Compound, Space group, System, Method, Remark, Result
SnO2, P3221, "(0001) surface, 8.5 Å film", PBE, -, mean distance to the closest neighbouring atom 1.973 Å; separation of the film's two opposite outermost atomic planes 6.090 Å; shortest interatomic distance 1.937 Å
MgHg₂, I4/mmm, "(100) face, thickness t = 7.8 Å", PBEsol, doubtful, electronic density of states near the Fermi level (within about 0.2 eV) 0.322 states/eV per atom
In₅GaPSbAs₄, Cm, -, WC, -, average volume per atom 28.2 Å³ per atom
Ga₂CS, P3m1, "neutral vacancy on the gallium sublattice (3-fold site), biaxially strained by +2% in the (0001) plane (ordered-cell indices), supercell of 36 atoms", PBE, -, average displacement of first-nearest-neighbor atoms away from the defect site 0.380 Å; largest displacement of a host atom 0.380 Å
HfNbVTiO₈, Pmmm, -, r2SCAN, -, electronic density of states near the Fermi level (within about 0.4 eV) 0.265 states/eV per atom; spin polarization near EF 62.21 %; largest on-site spin moment 1.303 μB
Sn₃S₂Se₄, C2/m, "2D form, 2-layer", r2SCAN+D3(BJ), -, directionally averaged hole effective mass (harmonic mean) 0.360 m₀
MgCd₂Cl₆, P-31m, -, vdW-DF-C09, doubtful, directionally averaged hole effective mass (harmonic mean) 1.696 m₀
NbP, I4₁md, "(110) face, thickness t = 14.2 Å", PET-OMAD-S (machine-learned potential), -, surface energy σ 2.37 J m⁻²
Mg₂SnGeO₆, R3, -, PBE+D3(BJ), -, calculated largest eigenvalue gap in the neighborhood of the Fermi level 3.247 eV; calculated E_gap (HOMO-LUMO) 3.247 eV
CoSe, P6₃/mmc, -, PBEsol, -, electronic density of states near the Fermi level (within about 0.4 eV) 0.923 states/eV per atom
InAlS₃, R3c, -, PBEsol, -, lowest zone-center optical phonon frequency (negative if imaginary) 86.09 cm^-1
In₄TeSe₂S, P3m1, "arsenic atom occupying a selenium lattice site (site 2 of 2), 1 out of 8", PET-OMat-S+D3(BJ) (machine-learned potential), -, substitution energy 1.35 eV